Calculated properties

HSE06 ΔSCF on r2SCAN+rVV10 geometries gives a surface O atom (bonded to 3 Hf, and to Zn of the adsorbate; 1.4 Å below the adsorbate-free surface's top heavy atom) beside intact adsorbed ZnMe2 on hydroxylated monoclinic HfO2(-111), with 2.3 terminal OH and 2.3 bridging OH per nm² (coverage 0.76 per nm²) (remark: its lab check passed, but had no case like this) a BE(O 1s) relative to E_vac of the surface prior to adsorption (single-line experimental calibration) of 534.94 eV and an O 1s relative binding energy (substrate line set to zero) of -0.25 eV.
RPBE//rev-vdW-DF2 predicts that the reaction ScCp2Cl(g) + 5/2 SiH2Cl2(g) → ScSi(s) + 3/2 SiCl4(g) + 2 CpH(g) + 3/2 H2(g) (remark: this method missed its lab check, putting depositions too far uphill) has a ΔE_elec of reaction of 1.67 eV, a Δ_rG at 200 °C, p_i = 1 bar for every gas of 0.99 eV, a Δ_rG at 300 °C, p_i = 1 bar for every gas of 0.85 eV and a Δ_rG at 400 °C, p_i = 1 bar for every gas of 0.72 eV.
HSE gives a silicon–zirconium defect pair (Si_Al–Zr_Al) in corundum (alumina) (charge -1, spin 1/2, about C1 symmetry, nucleus: O with 4 Al at 1.88 to 1.97 Å, 3.42 Å from the atom with the most spin) (remark: this charge is never the stable one) a PAW-sphere p spin population of the atom of 0.005 electrons.
LAK on r2SCAN geometries gives InN (P63mc) with S on 1.39% of the N sites (4.5×10²⁰ cm⁻³) (periodic array of neutral dopants, at the undoped r2SCAN lattice, no spin-orbit coupling) (remark: not checked against measurements) a Fermi energy measured from the bottom of the conduction band for rigid filling of the undoped host bands with as many electrons of 1.178 eV and a density of states at the Fermi energy for a rigid-band model of the pristine host with equal electron density of 1e+21 per eV per cm³.
r2SCAN+rVV10 gives the band of the N-C stretch of CH3 bonded to N (mixed with the N-C stretch of CH2 bonded to C and N; C-C stretch of CH3 bonded to C; the 2nd highest in wavenumber of 3 such; 2 modes per cell) at the reacting site after the step O-H* + Hf(NEtMe)4 → O-Hf(NEtMe)3* + HNEtMe on amorphous SiO2 slab bearing 4.1 OH per square nanometer of surface (1.5 nm² cell) (remark: such values missed their lab check in r2SCAN+rVV10; one small patch, and a learned potential made the glass; the product may have lower forms) a lowest harmonic normal-mode frequency within the band of 1125 cm⁻¹ and an ω_harm (highest mode of the band) of 1138 cm⁻¹.
B3LYP-D4/C-PCM gives the intermediate in the aqueous oxidation of the Si-Si bond of SiH(OH)2-SiH3 (a cluster model of silicon) by H2O2 with F⁻ (3 further explicit waters, etchant at 1 mol/L, its parts already together, multistep oxidation; at this point: adduct) a Si–Si_LG distance (LG: leaving group) of 2.364 angstrom.
HSE06 ΔSCF gives a Ge atom (bonded to 4 Si at 2.41 to 2.70 Å; 2.1 Å from the defect's centre; 7.4 Å into the Si0.75Ge0.25 from the interface) at a Ge vacancy (charge -2; 6.3 Å into the Si0.75Ge0.25 from the interface) in a stack of SiO2 on Si0.75Ge0.25(001) strained to Si (remark: atoms' shifts narrowly missed their lab check; one small model of the interface; the alloy is an ordered stand-in) a Ge 2p BE shift (reference: mean line position inside defect-free Si0.75Ge0.25) of -1.10 eV.
ωB97M-V/SMD//B3LYP-D4 with no outer waters predicts that [Mo(HPO4)(H2O)5]⁺(aq) (octahedral, quartet, ligand bound by 1 phosphoryl O, protonated at phosphoryl O; ligand, in any protonation state: phosphate) has a highest occupied molecular orbital (HOMO) energy of -8.766 eV, an E(LUMO) (may correspond to a diffuse state) of 0.423 eV, a gas-to-solution transfer energy (continuum solvent model) of -514.3 kJ mol⁻¹ and a dipole moment in the center-of-mass frame of 23.37 D.
r²SCAN predicts that an O atom (bonded to 4 Zn; 3.13 Å from the defect) at interstitial H (charge -1; as a hydroxyl; nearest metals Zn at 2.3 Å, Zn at 2.4 Å, Zn at 2.4 Å, Zn at 2.7 Å and Ga at 2.9 Å) in amorphous Ga-Zn oxide (Ga:Zn = 1:2) (remark: not checked against measurements; a learned potential made the glass; it may ionize in a larger cell; metals trap two of the electrons, and in HSE06 such forms are almost never as stable as charge +1; includes a lasting rearrangement of the glass; without the cell's charged background, about 0.2 eV higher per unit of positive charge; with the core hole its sign may differ) has an O 1s binding energy shift in the initial-state approximation, relative to the O mean in the pristine film of -0.44 eV and an initial-state O 1s core-level binding energy shift relative to the same atom in the defect-free structure of -0.24 eV.
LAK + Landauer transport gives Ta substituted on the Al site at the Al3Sc (L1₂) Σ11 (113)[1-10] symmetric tilt boundary (1.81 solute atoms per nm²) (remark: the same calculation in r2SCAN missed its lab check on pure metals' clean boundaries; may not be converged) a RA_doped − RA_clean of 0 fΩ m², a specific resistance of 1.78 fΩ m², an electron reflection coefficient R (mean) of 50.4 % and a Landauer conductance per unit area of 0.2832 ×10¹⁵ S/m².
harmonic transition-state theory on RPBE//rev-vdW-DF2 predicts that the reaction Ru(C2H5)Cp(CO)2* → RuCp(CO)2* + C2H5* on Ru(10-15) precovered with 1.8 (Cp) per nm² (1.69 nm² cell) (remark: the barrier may be far too high, as the path may not begin at the reactant's lowest pose; may be too fast, as any rise to the separated fragments isn't counted) has a log10 of the rate constant of the forward reaction in s⁻¹ at 200 °C of 0.9, a log10 of the rate constant of the forward reaction in s⁻¹ at 300 °C of 3.0, a log10 of the rate constant of the forward reaction in s⁻¹ at 400 °C of 4.4 and a log10 of the reactive sticking coefficient at 300 °C, neglecting site blocking by the layer of -11.5.
HSE gives a fluorine–titanium defect pair (F_O–Ti_Mg) in periclase (magnesium oxide) (in its lowest form at each charge) (remark: the supercell may bias an open shell's anisotropy; not checked against measurements) a ΔE^f (q = 0, hydrostatic, ΔV/V_0 = -1.5%) of 119 meV, a ΔE^f (q = 0, hydrostatic, ΔV/V_0 = +1.5%) of -131 meV, a strain-induced change in formation energy of the defect in charge state 0, most favourable orientation, (001) biaxial strain of -2% of 194 meV, a strain-induced change in formation energy of the defect in charge state 0, most favourable orientation, (001) biaxial strain of +2% of -327 meV, a change in defect formation energy at -1% strain under uniaxial stress along [110] for charge state 0, most favorable orientation of 18 meV and a change in defect formation energy at +1% strain under uniaxial stress along [110] for charge state 0, most favorable orientation of -93 meV.
transition-state theory on r2SCAN+rVV10 gives one N2 molecule in Hf2Si2O5N2 (amorphous) (at one cell's bottleneck, in a ring of 1 Hf, 5 Si, 4 N and 2 O atoms, centred 2.15 Å from the nearest atom of the undisturbed glass, closest contact N to O 2.32 Å) (remark: not checked against measurements; a learned potential made the glass; for the intact gas, which may also react with the glass; uncertain by an order of magnitude or more; a real film may be far more permeable) a log10 of that cell's dilute-gas permeability in mol/(m s Pa) at 25 °C of -59.1, a log10 of that cell's dilute-gas permeability in mol/(m s Pa) at 200 °C of -43.1, a log10 of that cell's dilute-gas permeability in mol/(m s Pa) at 400 °C of -34.9 and a log10 of that cell's dilute-gas permeability in mol/(m s Pa) at 900 °C of -26.5.
HSE06 on r2SCAN geometries gives a Zn atom (bonded to 4 O; 3.84 Å from the defect) at an O vacancy (charge 0; the missing O was bonded to 1 Ga and 2 Zn; nearest metals Zn at 1.6 Å, Zn at 1.6 Å, Ga at 2.4 Å, Zn at 2.7 Å and Zn at 2.8 Å) in amorphous Ga-Zn oxide (Ga:Zn = 1:5) (remark: such values missed their lab check; a learned potential made the glass) a ⁶⁷Zn NQCC (C_Q) of 14.7 MHz.
LC-ωPBE-D3(BJ)/SMD//B3LYP-D4 predicts that water-induced Ge–O bond scission in the SiGe-oxide model cluster Ge(OH)3-OSiH3 in aqueous media (1 further explicit water, in pure water, associative path) (remark: this method missed its lab check; the change with temperature is unreliable) has a base-10 logarithm of the per-bond Eyring rate (s⁻¹) in neat water at 80 °C of -0.8 and a base-10 logarithm of the per-bond Eyring rate (s⁻¹) in neat water at 160 °C of 0.1.
BEEF-vdW on rescaled rev-vdW-DF2 geometries predicts that atomic B on the Ni-terminated δ-Ni2Si(100) surface (axes b < a < c, 1.9 B atoms/nm², most stable site) (remark: the same calculation in rev-vdW-DF2 missed its lab check on pure metals; the clean slab may be magnetic) has a B adsorbate formation energy relative to BH3(g) less 3/2 H2(g) (negative means exothermic) of -0.20 eV.
r2SCAN+rVV10 + harmonic transition-state theory on rescaled rev-vdW-DF2 geometries and vibrations gives inward diffusion of H at the Mo(111) surface (the most weakly bound atom of an adsorbed layer of 9.7 H atoms/nm² (5 per cell), with the others left on the surface, from its most stable site on the surface to that up to 2.15 Å deep, no tunneling) (remark: not checked against measurements) a decadic logarithm of the 200 °C rate coefficient in s⁻¹ of -0.7, a decadic logarithm of the 300 °C rate coefficient in s⁻¹ of 1.7 and a decadic logarithm of the 400 °C rate coefficient in s⁻¹ of 3.3.
r2SCAN with semicore states gives an O atom (bonded to 1 In and 3 Ga at 1.84 to 2.25 Å) in amorphous ternary oxide containing indium and gallium in a mole ratio of 1 to 5 (defect-free, quenched sample 4) (remark: such values missed their lab check; a learned potential made the glass) a nuclear quadrupole coupling constant C_Q of ¹⁷O of 2.16 MHz.
r2SCAN+rVV10 gives the reaction O-H* + GaMe2(OiPr) → O-GaMe(OiPr)* + CH4 (first ligand exchange) on β-phase Ga2O3(010) surface after hydroxylation, with areal densities of 5.8 nm⁻² for terminal OH and 5.8 nm⁻² for bridging OH (1.37 nm² cell) (remark: a surface atom is also pulled from its site; other bonds change too) a ZPE contribution to the overall reaction energy, with reactants and products both at infinite separation of -0.02 eV.
r2SCAN on HSE06 geometries predicts that a fluorine–nitrogen defect pair (F_O–N_O) in monoclinic zirconia (charge +1, spin 1/2, on the O site with 3 Zr at a mean 2.09 Å and the O site with 3 Zr at a mean 2.09 Å, about C1 symmetry, nucleus: Zr with 5 O at 2.05 to 2.22 Å, 1 N at 2.13 Å and 1 F at 2.35 Å, 2.13 Å from the atom with the most spin) (remark: this charge is never the stable one; the isotropic part lacks core polarization; in a test radical the isotropic part was over 25% off the all-electron value) has a Zr-91 spin-dipolar hyperfine constant A_dip (A∥ = A_iso + 2A_dip) of -0.69 MHz.
BEEF-vdW on rescaled rev-vdW-DF2 geometries gives a substitutional H impurity at a lattice site 1.2 Å beneath the (110) surface of Rh (H sits at the side of the vacancy, whose formation is included) (remark: the same calculation in rev-vdW-DF2 missed its lab check on pure metals) a replacement energy of Rh by H, with ½ H2(g) as the H source and solid Rh as the Rh reservoir of 1.16 eV and a ΔE_seg (this site minus the equivalent site at 5.2 Å depth) of -0.51 eV.
r²SCAN gives carbon on the indium sublattice at the In-core 30° Shockley partial dislocation in indium phosphide [F-43m] (Burgers vector 1/6⟨112⟩, line along ⟨110⟩, glide plane (111), core structure: glide set, with its core atoms paired along the line, one defect per 16.7 Å of line) a nearest-neighbor distance of C in bulk, q = +1 of 1.99 angstrom and a net charge on the carbon atom from Löwdin population analysis, for the bulk defect with total charge +1 of -0.42 e.
transition-state theory with Eckart tunneling on ωB97M-V//ωB97X-D3(BJ) predicts that the gas-phase ligand exchange MoO2Cl2 + GeH4 → MoH(O)2Cl + GeH3Cl (remark: not checked against measurements) has a log10 k_HPL at 100 °C (k in cm³/molecule/s) of -30.5, a log10 k_HPL at 200 °C (k in cm³/molecule/s) of -26.9, a log10 k_HPL at 300 °C (k in cm³/molecule/s) of -24.5 and a log10 k_HPL at 400 °C (k in cm³/molecule/s) of -22.8.
r2SCAN+rVV10 predicts that an NbOI2-type monolayer of ZrOI2 (relaxed from a polar start) (remark: not checked against measurements; it has no polar well) has a valence band maximum at the Γ point with respect to the top-surface vacuum level of -5.955 eV and a conduction band edge at Γ with respect to the vacuum level above the slab of -4.670 eV.